{"compound": "magnesium thorium uranium oxide MgThUO6", "space_group": "#163", "method": "r2SCAN+SOC", "r2SCAN-calculated gap including spin-orbit effects [eV]": 1.92}
{"compound": "MgGeF4", "space_group": "#5", "method": "r2SCAN+SOC", "r2SCAN-calculated gap including spin-orbit effects [eV]": 4.91}
{"compound": "Rb5HCl4", "space_group": "#71", "method": "r2SCAN+SOC", "r2SCAN-calculated gap including spin-orbit effects [eV]": 3.87}
{"compound": "ordered RbBr0.625Cl0.375", "space_group": "#166", "method": "r2SCAN+SOC", "r2SCAN-calculated gap including spin-orbit effects [eV]": 4.94}